an independent-particle absorption spectrum (r²SCAN, shifted to HSE06's gap) run on Sr2ZrTiO6 (P4/mmm) finished: Δn at 589 nm = 0.013, refractive index at 589 nm = 2.14, calculated absorption onset relative to the band gap = 0.63 eV